Crystal & System & Theory & Remark & Result \\
\hline
a-SiO2 with 4.1 F/nm² & etch step (*O)2SiF2 + Cl(g) → (*O)SiClF2 + *O• (Cl• breaking the Si-O back bond, from the Si side; once the site has reacted with 1 HF), initial first coordination shell of one Si: F at 1.56, 1.57 Å and O at 1.60, 1.60 Å, in-plane cell area 1.45 nm² & r2SCAN+rVV10 & this method missed its lab check on barriers; one patch of a glass that a learned potential made; one site of one small amorphous model; semilocal DFT tends to lower or remove radicals' barriers; the surface is metastable, as it has a lower form; without the halogen atom's spin-orbit coupling & energy of the TS referenced to the separated reactants 0.91 eV \\
Ru (0001), bare & reaction Ru(C6H6)(chd) → Ru(chd)* + C6H6* (Ru(C6H6)(chd) = (benzene)(1,3-cyclohexadiene)ruthenium) at a full inhibitor layer of acetylacetone (enol) (bound by Hacac → C5H7O2* + ½ H2; 2.5 per nm²), slab cell with a surface area of 1.57 nm² & r2SCAN+rVV10 & not checked against measurements; from a constrained structure, not a true saddle; the inhibitors move aside, over an unknown barrier; the true top may be higher & transition-state energy referenced to the reactants at infinite separation 1.67 eV; activation barrier relative to the adsorbed state 2.56 eV; increase in TS energy caused by the inhibitor, relative to the uninhibited surface, each at its best site 4.77 eV \\
a-Si3N4 with 4.3 NH2/nm² and 4.3 NH/nm² & reaction Mo(PhEt)2 → Mo(PhEt)* + PhEt (Mo(PhEt)2 = bis(ethylbenzene)molybdenum) at a full inhibitor layer of acetylacetone (enol) (bound by Hacac + NH2* → C5H7O2* + NH3; 3.4 per nm²), slab cell with a surface area of 1.16 nm² & rev-vdW-DF2//r2SCAN+rVV10 & not checked against measurements; from a constrained structure, not a true saddle; its edge-sharing tetrahedra may be unusually reactive; its electronic state is in doubt; one patch of a glass that a learned potential made; the slab has a lower form & transition-state energy referenced to the reactants at infinite separation 7.28 eV; activation barrier relative to the adsorbed state 8.03 eV; increase in TS energy caused by the inhibitor, relative to the uninhibited surface, each at its best site 6.39 eV \\